amorphous Ta58Ba34Al8 oxide by r²SCAN (remark: a learned potential made the glass) => static dielectric constant 14.6
amorphous Ba17.8Al15.1Si8.2B4.6O35.9N18.5 by r²SCAN (remark: a learned potential made the glass) => static dielectric constant 11.9